According to transition-state theory on PBEsol, a single Sb adatom at an A step (with a square microfacet) of Ru(0001) (remark: the same calculation in r2SCAN+rVV10 missed its lab check on barriers; the prefactor is assumed, and may be tenfold off) has a rate per path of descending the step by exchange (25 °C) of 0.0013 s⁻¹, a rate per path of descending the step by exchange (100 °C) of 1.4 s⁻¹, a rate per path of descending the step by exchange (250 °C) of 4300 s⁻¹ and a rate per path of descending the step by exchange (400 °C) of 360000 s⁻¹.

According to transition-state theory on RPBE with PBEsol's prefactor, a single Sn adatom at an A step (with a square microfacet) of Rh(111) (remark: the same calculation in r2SCAN+rVV10 missed its lab check on barriers; the prefactor is assumed, and may be tenfold off) has a rate per path of descending the step by exchange (25 °C) of 3.5 s⁻¹, a rate per path of descending the step by exchange (100 °C) of 770 s⁻¹, a rate per path of descending the step by exchange (250 °C) of 360000 s⁻¹ and a rate per path of descending the step by exchange (400 °C) of 1.1e+07 s⁻¹.

According to transition-state theory on r²SCAN+rVV10 with PBEsol's prefactor, a single Zr adatom at a close-packed step of Nb(110) (remark: this method missed its lab check on barriers; the slab's magnetism may be an artefact; the prefactor is assumed, and may be tenfold off) has a rate per path of descending the step by exchange (25 °C) of 2500 s⁻¹, a rate per path of descending the step by exchange (100 °C) of 150000 s⁻¹, a rate per path of descending the step by exchange (250 °C) of 1.7e+07 s⁻¹ and a rate per path of descending the step by exchange (400 °C) of 2.3e+08 s⁻¹.

According to transition-state theory on r²SCAN+rVV10 with RPBE's prefactor, a single Al adatom at an A step (with a square microfacet) of Ni(111) (remark: this method missed its lab check on barriers; the prefactor is assumed, and may be tenfold off) has a rate per path of descending the step by exchange (25 °C) of 170000 s⁻¹, a rate per path of descending the step by exchange (100 °C) of 4.9e+06 s⁻¹, a rate per path of descending the step by exchange (250 °C) of 2.2e+08 s⁻¹ and a rate per path of descending the step by exchange (400 °C) of 1.8e+09 s⁻¹.

At the transition-state theory on r²SCAN+rVV10 with PBEsol's prefactor level, a single Ir adatom at an A step (with a square microfacet) of Hf(0001) (remark: this method missed its lab check on barriers; the program warned about an electronic state; the slab's magnetism may be an artefact; the prefactor is assumed, and may be tenfold off) shows a rate per path of descending the step by exchange (25 °C) of 10 s⁻¹, a rate per path of descending the step by exchange (100 °C) of 2000 s⁻¹, a rate per path of descending the step by exchange (250 °C) of 840000 s⁻¹ and a rate per path of descending the step by exchange (400 °C) of 2.4e+07 s⁻¹.

At the transition-state theory on PBEsol level, a single Ni adatom at a B step (with a triangular microfacet) of Pt(111) (remark: the same calculation in r2SCAN+rVV10 missed its lab check on barriers; the prefactor is assumed, and may be tenfold off) shows a rate per path of descending the step by exchange (25 °C) of 4.8 s⁻¹, a rate per path of descending the step by exchange (100 °C) of 1100 s⁻¹, a rate per path of descending the step by exchange (250 °C) of 570000 s⁻¹ and a rate per path of descending the step by exchange (400 °C) of 1.8e+07 s⁻¹.

According to transition-state theory on r²SCAN+rVV10, isolated Au(ads) at step B (triangular microfacet) of Ag(111) (remark: this method missed its lab check on barriers; the prefactor is assumed, and may be tenfold off) has a rate per path of descending the step by exchange (25 °C) of 8.6e+09 s⁻¹ and a rate per path of descending the step by exchange (100 °C) of 2.3e+10 s⁻¹.

At the transition-state theory on r²SCAN+rVV10 with PBEsol's prefactor level, a single Pt adatom at an A step (with a square microfacet) of Ti(0001) (remark: this method missed its lab check on barriers; the search for paths was incomplete; the prefactor is assumed, and may be tenfold off) shows a rate per path of descending the step by exchange (25 °C) of 9.4e+06 s⁻¹, a rate per path of descending the step by exchange (100 °C) of 1.1e+08 s⁻¹, a rate per path of descending the step by exchange (250 °C) of 1.9e+09 s⁻¹ and a rate per path of descending the step by exchange (400 °C) of 8.9e+09 s⁻¹.